| compound | case | functional | remark | equilibrium charge state for E<sub>F</sub> = E<sub>VBM</sub> of 4H-SiC [e] | stable defect charge in the n-type limit (E<sub>F</sub> = E<sub>CBM</sub>) of 4H-SiC [e] |
|---|---|---|---|---|---|
| substitutional C on the Si site near the SiO<sub>2</sub>/4H-SiC(11-20) interface | d = 0.9 Å into 4H-SiC (interface 1), bonds to 3 C + 1 O | HSE06 | one site in one model; shallow levels aren't counted | 0.00 | -1 |
| C dangling bond with three Si neighbors and an added Cl atom near the 4H-SiC(0001)/Al<sub>2</sub>O<sub>3</sub> interface | 1.1 Å inside 4H-SiC from interface 2, Al<sub>2</sub>O<sub>3</sub>/4H-SiC on the (000-1) C face | HISS | one site in one model; shallow levels aren't counted; a lower structure may be missing; the passivant also bonds to other atoms; the passivant doesn't stay bonded at the defect; the defect moves or rebonds away from this site; its depth differs with its charge | 0.00 | -2 |